DFT results

compound  symmetry  method  remark  bulk-to-shear modulus ratio  longitudinal sound velocity [km/s]  S-wave velocity V<sub>S</sub> [km/s]  Debye sound velocity v<sub>D</sub> [km/s]  Debye characteristic temperature [K]  minimum lattice thermal conductivity [W/(m K)]
Bi3ScS6  P21/m  r2SCAN+rVV10  -  3.98  3.22  1.40  1.58  163  0.40
La<sub>2</sub>TiGe<sub>6</sub>  Fm-3m, #225  r2SCAN meta-GGA  metallic, and in good metals electrons carry most of the heat  2.38  4.49  2.33  2.61  282  0.67
Ba<sub>2</sub>InZrSe<sub>5</sub>  Cmc2<sub>1</sub>, #36  r2SCAN+rVV10  metallic, and in good metals electrons carry most of the heat  1.86  3.58  2.00  2.23  217  0.45
K<sub>2</sub>BaMnV<sub>2</sub>O<sub>8</sub>  P-3m1, #164  r2SCAN+U  -  1.94  5.55  3.07  3.42  414  1.1
SrAu<sub>6</sub>Ge  R-3m, #166  r2SCAN meta-GGA  metallic, and in good metals electrons carry most of the heat  8.91  2.89  0.90  1.03  109  0.33
barium platinate  C2/m, #12  r2SCAN meta-GGA  -  2.70  3.91  1.95  2.18  261  0.70
MgZr<sub>4</sub>  I4/m, #87  r2SCAN meta-GGA  metallic, and in good metals electrons carry most of the heat  2.22  4.76  2.53  2.82  296  0.68
Ni5AlP2  Immm  r2SCAN meta-GGA  metallic, and in good metals electrons carry most of the heat  2.88  6.26  3.05  3.43  449  1.3